First-principles data

According to HISS, a regular Si-Si bond near the interface of SiO2 on Si0.75Ge0.25(001) strained to Si (1.6 Å into the Si0.75Ge0.25 from interface 1, total charge 0, reaction: Si-Si + NH3 → Si-NH2 + H-Si) (remark: one path at one site in one model; the bonds that change differ from those named; the start differs between HSE06 and r2SCAN; not checked against measurements) has an EIS − E(site⁰) − E(NH3, gas) of 0.36 eV.
According to HISS, a regular In-O bond near the interface of amorphous Al2O3 on amorphous InGaZnO4 (2.0 Å into the amorphous InGaZnO4 from interface 1, total charge 0, reaction: In-O + NH3 → In-NH2 + H-O) (remark: one path at one site in one model; the bonds that change differ from those named; an end point may not be fully relaxed; not checked against measurements) has an EIS − E(site⁰) − E(NH3, gas) of 0.20 eV.
According to HSE06, a regular silicon–oxygen bond near the interface of amorphous SiO2 deposited on amorphous InGaZnO4 (model 2) (2.1 Å into the amorphous SiO2 from interface 1, total charge 0, reaction: Si-O + NH3 → Si-NH2 + H-O) (remark: one path at one site in one model; may include a change elsewhere in the stack; not checked against measurements) has an EIS − E(site⁰) − E(NH3, gas) of 0.20 eV, a transition-state energy relative to the isolated neutral site and gas-phase NH3 of 2.06 eV and an EFS relative to neutral site + NH3(g) of 0.82 eV.